Simulation summary

With HSE06, we obtain for cubic NaScO₂ (Fd-3m, #227) a computed VBM–CBM gap of 5.36 eV.
As measured, LaSb (Fm-3m) has a bulk modulus of 71.5 GPa. With r2SCAN+rVV10, Reuss's bound at 300 K, we obtain for NaCl-type LaSb a Reuss bulk modulus K_R at 300 K (r2SCAN) of 55 GPa.
With HSE06, we obtain for monoclinic PdZrCl₆ (C2/c, #15) a computed smallest direct band-gap energy E_g,dir of 3.19 eV.
Calculations on hexagonal KReP₂ (P6₃/mmc, #194) with derived from G0W0 from r2SCAN yield a quasi-particle gap from single-shot GW of 1.26 eV.